Simulation summary

HSE run on V_C near the interface of 4H-SiC with SiO2 on both polar c-plane faces, distance 5.8 Å into the 4H-SiC layer from interface 2, 4H-SiC C-face (000-1) / SiO2, site with 4 bonds to Si (remark: one site in one model; a metastable level; this method missed its lab check) finished: trap energy ET − EV for the 0/-1 transition, with EV of 4H-SiC = 2.73 eV, 0/-1 defect level measured down from the conduction-band bottom of 4H-SiC = 0.41 eV, thermodynamic transition level ε(0/-1) relative to the valence band maximum of amorphous SiO2 = 5.17 eV, trap depth below the conduction band of amorphous SiO2, 0/-1 transition = 2.30 eV, trap energy ET − EV for the -1/-2 transition, with EV of 4H-SiC = 2.66 eV, -1/-2 defect level measured down from the conduction-band bottom of 4H-SiC = 0.47 eV
PBEsol on r²SCAN+rVV10 geometries run on vacuum-separated HfO2 (-111) slab containing 6 cation layers and constructed from the monoclinic structure (space group P21/c), 2 Hf of the outermost cation layer replaced by Sm, with 1 O vacancy, per 44 Å² cell, no adsorbates (remark: the same calculation in r2SCAN+rVV10 missed its lab check) finished: segregation energy from the film's middle (negative if favorable) = -1.295 eV per Sm
ωB97X-D3(BJ) run on gaseous Hf(MeCp)(NMe2)2, name: bis(dimethylamido)(methylcyclopentadienyl)hafnium finished: minimum Hirshfeld-partitioned net spin population of an N(CH₃)₂ ligand = 0.02, highest sum of Hirshfeld atomic spin populations over one dimethylamido ligand = 0.03
ωB97M-V//ωB97X-D3(BJ) run on gaseous IrS⁺, cation of: iridium monosulfide finished: lowest-energy spin multiplicity = 5
HSE06-D3(BJ)//r²SCAN+rVV10 run on AlN (0001) face covered with adsorbed hydrogen, reaction NH2(g) + H* → NH3(g) (abstraction by a radical) at a surface Al atom, 75% H coverage of the top-layer atoms, lateral cell area 1.00 nm² (remark: r2SCAN+rVV10 missed its lab check on barriers; no saddle was found) finished: overall reaction barrier, maximum energy rise from any state to a subsequent state, including product desorption = 2.67 eV
ωB97M-V//r²SCAN+rVV10 run on a-Al2O3 slab with 7.2 surface OH per nm², Mo(CO)6 adsorbed on a full inhibitor layer of aniline (bound by aniline + OH* → C6H6N* + H2O; 4.5 per nm²), 1.11 nm² supercell (remark: not checked against measurements; one patch of a glass that a learned potential made; the slab has a lower form) finished: non-dissociative adsorption energy (negative if bound) = -0.40 eV
scalar-relativistic r²SCAN run on argon–vanadium neutral-atom pair in isolation, best candidate found for the electronic ground state finished: energy of the HOMO with the atoms 0.5 Å apart = -4.92 eV, energy of the HOMO with the atoms 0.6 Å apart = -6.05 eV, energy of the HOMO with the atoms 0.7 Å apart = -5.25 eV, energy of the HOMO with the atoms 0.8 Å apart = -4.85 eV, energy of the HOMO with the atoms 0.9 Å apart = -4.29 eV, energy of the HOMO with the atoms 1 Å apart = -4.32 eV
r²SCAN run on P impurity at the Σ9 (221)[1-10] symmetric tilt grain boundary in face-centered cubic Cu, A = 0.77 nm² per solute (remark: not checked against measurements) finished: ΔE_seg,FS from substitutional bulk Cu, minimum-energy site on either fracture surface, negative if bound = -1.36 eV
harmonic transition-state theory on optB88-vdW//rev-vdW-DF2 run on decomposition of adsorbed CHCHC to adsorbed CHC and adsorbed CH on Al/Sc-terminated Al3Sc(111) (remark: the same calculation in rev-vdW-DF2 missed its lab check on barriers; the saddle has no imaginary mode on a rigid slab) finished: base-10 logarithm of the forward reaction rate constant in s⁻¹ at 200 °C = -0.1, base-10 logarithm of the forward reaction rate constant in s⁻¹ at 300 °C = 2.4, base-10 logarithm of the forward reaction rate constant in s⁻¹ at 400 °C = 4.1, common logarithm of the rate constant of the back reaction in s⁻¹ per site, at 300 °C and unit coverages = 6.2
r²SCAN ΔSCF on r²SCAN+rVV10 geometries run on α-cristobalite SiO2 (101) with silanol number αOH = 4.9 nm⁻² (single silanols), N atom (in C10H23MoN3; bonded to C and Mo; accepting an H bond from O; one of 2 alike) of the adsorbed product of the step O-Mo(NtBu)2(NMe2)* + O → O-Mo(NtBu)2(NMeCH2)* + OH (earlier: Mo(NtBu)2(NMe2)2 binds at O-H and loses NMe2 as HNMe2), areal coverage of 0.61 per square nanometer (remark: its lab check passed, but had no case like this; the product may have lower forms) finished: EB(N 1s) (adsorbate-free surface E_vac = 0, calibrated to one experimental line) = 402.64 eV
r²SCAN run on zinc sulfide (ZnS) (space group F-43m), 1/6[11-2](111) slip, glide set, n = 10×10²⁰ cm⁻³ (remark: not checked against measurements) finished: unstable SFE with out-of-plane relaxation only = 758 mJ/m², u_max/u_slip on the γ-line, with relaxation only perpendicular to the slip plane = 0.5, ideal shear strength (atoms relaxed only normal to the slip plane) = 11.58 GPa, γ-surface energy at the full slip vector, atoms relaxed only perpendicular to the slip plane = 22.1 mJ/m²
LAK on r²SCAN geometries run on low-density a-InGaZnO4 model with ρ = 4.75 g·cm⁻³, Ga atom (bonded to 4 O at 1.80 to 1.91 Å), non-defective cell, melt-quench realization 2 (remark: such values missed their lab check; a learned potential made the glass) finished: ⁷¹Ga quadrupolar coupling constant C_Q = -19.9 MHz
LAK on r²SCAN geometries run on amorphous In2O3, In atom (bonded to 4 O; to 5 O without the defect; 2.58 Å from the defect) at an O vacancy (charge 0; the missing O was bonded to 4 In; nearest metals In at 1.8 Å, In at 2.0 Å, In at 2.6 Å, In at 3.0 Å and In at 3.7 Å) (remark: such values missed their lab check, which had only other elements; a learned potential made the glass; it may ionize in a larger cell) finished: ¹¹⁵In quadrupolar coupling constant C_Q = 284 MHz
DD-r²SCAN run on baddeleyite-type hafnium oxide, pair made of the oxygen vacancy and tungsten incorporated on the hafnium sublattice, ground-state configuration in each charge state (remark: not checked against measurements) finished: relaxation volume in charge state 0 = -3.6 Å³
B2GP-PLYP-D3(BJ)//ωB97X-D3(BJ) run on gas-phase dissociative attachment (e + AlH2(PH3) → PH3 + AlH2⁻) (remark: not checked against measurements) finished: thermochemical reaction threshold ΔE(0 K) = -0.35 eV
PBEsol with a finer k-mesh on r²SCAN+rVV10 geometries run on tetragonal-phase (P4mm) KNbO3(001) with SrO-terminated SrNbO3(001) top and bottom contacts shorted together, 17 cation layers, NbO2-terminated, cubic perovskite SrNbO3 strained to match the film, abrupt interfaces, single domain (remark: the same calculation in HSE06 missed its lab check; sensitive to the k-mesh; carriers spilled into the film in r2SCAN+rVV10, so barriers and fields reflect a pinned band edge, not the interface; rough, as the potential in the film isn't linear) finished: electron barrier height for polarization directed away from the interface = -0.42 eV, electron barrier height for polarization directed toward the interface = -0.39 eV, hole barrier Φh at the interface with negative bound polarization charge = 1.95 eV, Φp (P pointing toward the interface) = 1.91 eV